At the r2SCAN+rVV10 level, Ca-doped wurtzite ZnO with Ca on 25% of cation sites ((0001) film, biaxial strain ε = +3%, one Zn₃₆Ca₁₂O₄₈ quasirandom cell, no domain walls) shows a clamped-ion piezoelectric stress constant e33 of -0.41 C/m2, an internal-strain contribution to the piezoelectric constant e33 of 2.50 C/m2 and a clamped-ion C33 of 226 GPa. According to r2SCAN+rVV10, the polar orthorhombic Pca21 phase of HfO₂ with sulfur on 1.56% of the anion sites (fully relaxed Hf₃₂O₆₃S supercell, single-domain, x_1 along the long axis and x_3 along P, with P referenced to fluorite) has a clamped-ion piezoelectric stress constant e33 of 0.60 C/m2, an internal-strain contribution to the piezoelectric constant e33 of -2.09 C/m2 and a clamped-ion C33 of 443 GPa. At the r2SCAN+rVV10 level, Mg/Nb co-substituted Pca2₁ HfO₂ (Mg on 3.12% of cation sites, Nb on 6.25% of cation sites) (fully relaxed, one Hf₂₉Nb₂MgO₆₄ special quasirandom structure (SQS), single-domain, x_1 along the long axis and x_3 along P, with P referenced to fluorite) shows a clamped-ion piezoelectric stress constant e33 of 0.62 C/m2, an internal-strain contribution to the piezoelectric constant e33 of -2.03 C/m2 and a clamped-ion C33 of 453 GPa.